Simulation summary

* NiAgAl3 [R3m], (11-20) surface, 4.2 Å film: LDA work function 4.53 eV
* (010) HfIrAl2 surface [Cmcm, No. 63], film thickness 9.6 Å: GGA-PBEsol work function 3.68 eV
* (11-20) Sn3Ge4C surface [P3m1, No. 156], film thickness 10.1 Å: HSE06 work function 4.66 eV
* (11-20) Co2PdNi surface [P-6m2, No. 187], film thickness 6.4 Å: HSE06 work function 4.21 eV
* Hf3RhCu2, (110) thin film, around 9 Å thick, {110} surface in the parent cubic setting: r²SCAN work function 4.03 eV
* (001) Rh4Co surface [C2/m, No. 12], film thickness 11.2 Å: SOGGA work function 4.94 eV
* rock-salt GaP [Fm-3m], (001) surface, 5.1 Å film: r²SCAN work function 5.39 eV [experiment: GaP (F-43m): work function 4.8 eV]
* (11-20) W2RuNi2Si4 surface [P3m1, No. 156], film thickness 7.8 Å: HSE06 work function 4.60 eV
* (100) BaRhIrSn2 surface [I-4m2, No. 119], film thickness 6.7 Å: r2SCAN+SOC work function 3.50 eV
* (101) Sr2Cu surface [I4/mcm, No. 140], film thickness 7.7 Å: HSEsol work function 2.51 eV
* (100) MnFe2Ni3 surface [P4/nmm, No. 129], film thickness 5.2 Å: HSE06 work function 4.44 eV
* (001) TiTa2Ge6 surface [C222, No. 21], film thickness 20.2 Å: SOGGA work function 4.31 eV
* Bi3Se3O [P63/m], (0001) surface, 15.1 Å film: HSE06 work function 3.34 eV
* Ir2Rh, (001) thin film, ca. 11 Å thick, outermost rhodium exchanged for cobalt: HSEsol (remark: doubtful) work function 5.15 eV
* (110) Ag4Cu surface [P4/mmm, No. 123], film thickness 6.1 Å: r²SCAN work function 4.35 eV
* (110) rock salt PuBi surface, film thickness 6.7 Å: GGA-PBEsol (remark: not the ground state) work function 3.61 eV
* Ti2Nb2In, (010) film, about 11 Å thick (on the ordered crystal's own axes), with Ga for the outermost In: HSE06 (remark: doubtful: the cells may be in different spin or electronic states, so their differences needn't come from the stated change) work function 4.09 eV
* (0001) YZr3 surface [P63/mmc, No. 194], film thickness 5.2 Å: mBEEF work function 3.46 eV
* (11-20) PtFeO2 surface [R-3m, No. 166], film thickness 8.3 Å: r²SCAN work function 4.55 eV
* HfFeRhAl, (110) thin film, slab thickness of about 9 Å: HSE06 (remark: doubtful) work function 4.19 eV
* Sr2Ir, (110) film, about 8 Å thick, with Co for the outermost Ir: mBEEF (remark: doubtful) work function 2.75 eV
* (110) Fe4CoAl surface [P4/mmm, No. 123], film thickness 7.9 Å: HSE06 work function 4.65 eV
* Nb2V3Fe [P63/mmc], (10-10) surface, 8.6 Å film: r²SCAN work function 4.21 eV
* (11-20) Hf2TaC2N surface [P3m1, No. 156], film thickness 8.0 Å: HSE12s work function 3.23 eV
* TaNiGa, (110) thin film, ca. 12 Å thick, outermost gallium exchanged for aluminum: HISS+SOC work function 4.44 eV
* (010) SiC surface [Amm2, No. 38], film thickness 15.7 Å: r2SCAN+rVV10 work function 4.39 eV [experiment: SiC (alpha, P63mc): work function 4.6 eV (300 K)]
* (101) ZrCr2Al4 surface [I4/mmm, No. 139], film thickness 7.9 Å: HSE06 work function 4.56 eV
* (001) BaZnSn2 surface [Cmcm, No. 63], film thickness 9.5 Å: HSE06 work function 3.54 eV
* YZrB4 [P6/mmm], (11-20) surface, 6.4 Å film: r²SCAN work function 3.47 eV
* (110) MnIrCoAl surface [F-43m, No. 216], film thickness 8.3 Å: r²SCAN work function 4.85 eV
* Ta2Rh3 [Fdd2], (100) surface, 9.4 Å film: HSE06 work function 4.74 eV
* CuAl5, (110) thin film, around 9 Å thick, {111} surface in the parent cubic setting: HSEsol work function 3.92 eV